{"compound": "tetragonal LaPS4", "space_group": "I4_1/acd, No. 142", "method": "r²SCAN+rVV10", "average phonon frequency of the La atoms [1/cm]": 106, "average phonon frequency of the P atoms [1/cm]": 415, "average phonon frequency of the S atoms [1/cm]": 244}